Calculated properties

Formula  Space group  Case  Theory  Remark  Result
HfTaW2Si4  Pmmm, #47  -  PET-OMat-S (machine-learned potential)  -  volume 15.6 Å³ per atom
CoRuAl  I4mm  -  MACE-MPA-0 (machine-learned potential)  without LO-TO splitting  highest zone-center phonon frequency 240 cm⁻¹
Lu3IrO6  R-3  on the lattice of Sc3IrO6  DFT (r2SCAN)  -  mean distance to the nearest neighbour 2.051 Å; mean distance from the Lu site to its 6 nearest neighbours 2.151 Å
YMn2SnSi  I4mm  -  MVS  -  density of states within about 0.4 eV of the Fermi level 0.612 states/eV per atom; largest spin moment on one atom 3.217 μB
AgCd2InS4  Cm, #8  -  DFT (r2SCAN)  -  median energy of the optical transitions 5.689 eV
WRuIr2O8  Cmm2, #35  -  DFT (LDA)  -  formation energy -1.62 eV per atom
ScInTe3  Cmc21, #36  -  DFT (LDA)  -  mean electron effective mass 0.45 electron masses
Ca2Ag2PbSn3  Cm, #8  pressure: 0.5 GPa  DFT (PBEsol)  -  bulk modulus 57 GPa
copper metavanadate  P-1, #2  under biaxial strain of -2.4% in the (001) plane, other dimensions fixed  hybrid DFT (HSE06)  -  computed band gap 3.42 eV
YbPd3B2  P6/mmm, #191  -  DFT (r2SCAN)  -  lattice constant c 3.230 Å; density 10.46 g/cm³; mean distance to the nearest neighbour 2.390 Å
beta-tungsten  -  uniaxial [111] strain of -1%  LAK  doubtful: the k-mesh, or the interpolation on it, may be too coarse  density of states within about 0.2 eV of the Fermi level 0.293 states/eV per atom
CaSn2O5  C2/c, #15  -  AK13  -  computed band gap 2.89 eV